First-principles data

When Ca1 Hf1 N2(10-14) surface in R-3m, #166 is calculated with DFT (r2SCAN), the ionization energy is 3.41 eV.